Simulation summary

diffusion of the F interstitial or interstitialcy along the Σ5 (310)[001] symmetric tilt grain boundary in rock-salt TiN was studied in PBEsol (remark: not checked against measurements), where its defect segregation energy, E_seg, from the TiN bulk to the boundary (negative for attraction) equals -5.23 eV.